Calculated properties

DFT-r2SCAN predicts that an O atom (bonded to 1 In, 1 Ga and 2 Zn; 3.43 Å from the defect) at interstitial H (charge -1; as a hydroxyl; nearest metals Zn at 2.4 Å, Zn at 2.4 Å, Zn at 2.6 Å, Zn at 2.7 Å and In at 2.7 Å) in amorphous In-Ga-Zn oxide (In:Ga:Zn = 1:3:6) (remark: such values missed their lab check; a learned potential made the glass; it may ionize in a larger cell; metals trap two of the electrons, and in HSE06 such forms are almost never as stable as charge +1) has a C_Q(¹⁷O) of -2.04 MHz and a η (EFG) of 0.67.

LAK on r2SCAN geometries gives an O atom (bonded to 2 In and 2 Zn; to 2 In and 1 Zn without the defect; 3.28 Å from the defect) at an O vacancy holding two H (charge +2; as one H on metal and a hydroxyl; the missing O was bonded to 2 In and 2 Zn; nearest metals Zn at 1.9 Å, Zn at 2.0 Å, In at 2.3 Å, In at 2.7 Å and Ga at 3.5 Å) in InGaZnO4 in a low-density amorphous state at 5.24 g/cm³ (remark: such values missed their lab check; a learned potential made the glass) a C_Q(¹⁷O) of -1.80 MHz.

DFT-r2SCAN predicts that an O atom (bonded to 1 In, 1 Ga and 1 Zn; 2.78 Å from the defect) at an O vacancy holding two H (charge 0; as two H on metals; the missing O was bonded to 3 In; nearest metals In at 2.0 Å, In at 2.2 Å, In at 2.5 Å, Zn at 2.6 Å and In at 3.6 Å) in amorphous In-Ga-Zn oxide (In:Ga:Zn = 3:1:1) (remark: such values missed their lab check; a learned potential made the glass) has a C_Q(¹⁷O) of 4.67 MHz and a η (EFG) of 0.32.

LAK on r2SCAN geometries gives an O atom (bonded to 2 In and 2 Ga; 3.43 Å from the defect) at interstitial H (charge -1; as a hydroxyl; nearest metals In at 2.6 Å, In at 2.7 Å, In at 2.8 Å, In at 2.9 Å and In at 3.1 Å) in indium gallium oxide (amorphous, 3 In per 1 Ga) (remark: such values missed their lab check; a learned potential made the glass; it may ionize in a larger cell; metals trap two of the electrons, and in HSE06 such forms are almost never as stable as charge +1) a C_Q(¹⁷O) of 2.87 MHz.